Computed values

GGA-PBEsol run on GeSnSi2O8 (Immm) (remark: doubtful: it includes the strain energy of another functional's geometry) finished: ΔH_mix relative to GeSi3O8 (Immm) and GeSn3O8 (Immm) = 75.63 meV atom⁻¹